rev-vdW-DF2 predicts that a neutral Mo vacancy (site 2 of 3) in WMo3S8 in Pmm2 (24-atom cell, from the pure elements) (remark: doubtful: it includes the strain energy of another functional's geometry) has a formation enthalpy of 6.71 eV. PBE gives a neutral B interstitial in simple cubic Ge in Pm-3m (32-atom cell, from the pure elements) (remark: doubtful: it includes the strain energy of another functional's geometry) a formation enthalpy of 2.05 eV. r²SCAN gives a neutral platinum-on-gallium antisite defect in FeSi-type PtGa (32-atom cell, Ga-rich) (remark: doubtful: it includes the strain energy of another functional's geometry) a formation enthalpy of 2.97 eV. LDA gives a neutral missing arsenic atom (next to 1 Al and 3 Ga) in Ga₂AlAs₃ in Cm (30-atom cell, from the pure elements) (remark: doubtful: it includes the strain energy of another functional's geometry) a formation enthalpy of 3.74 eV. PBE+D3(BJ) predicts that a neutral missing magnesium atom in orthorhombic MgSiN₂ in Pna2₁ (32-atom cell, from the pure elements) (remark: doubtful: it includes the strain energy of another functional's geometry) has a formation enthalpy of 6.56 eV. vdW-DF-cx predicts that a neutral missing oxygen atom in Cu₂O in Pn3̄m (24-atom cell, O-rich) (remark: doubtful: it includes the strain energy of another functional's geometry) has a formation enthalpy of 1.96 eV. PET-MAD-S 1.6 (machine-learned potential) gives a neutral platinum-on-silicon antisite defect (4-fold site) in Pt₂Si₃ in P6₃/mmc (30-atom cell, Pt-rich) a formation enthalpy of -0.62 eV. PBE predicts that the neutral sodium self-interstitial in ordered NaCl₀.₅Br₀.₅ in R3̄m (28-atom cell, from the pure elements) has a formation enthalpy of 2.29 eV. PBE gives a neutral missing lanthanum atom (site 2 of 5) in La₅YO₉ in P3m1 (45-atom cell, from the pure elements) a formation enthalpy of 12.13 eV. r2SCAN+D3(BJ) gives the neutral indium self-interstitial in ordered InP₀.₈Sb₀.₂ in Cm (30-atom cell, from the pure elements) (remark: doubtful: it includes the strain energy of another functional's geometry) a formation enthalpy of 2.27 eV. r²SCAN gives a neutral missing palladium atom (site 1 of 3) in Y₃Pd₄ in R3̄ (28-atom cell, Pd-rich) a formation enthalpy of 1.60 eV. PET-OMat-S+D3(BJ) (machine-learned potential) gives a neutral Cu interstitial in MgZn3S4 in P3m1 (32-atom cell, from the pure elements) a formation enthalpy of 1.87 eV.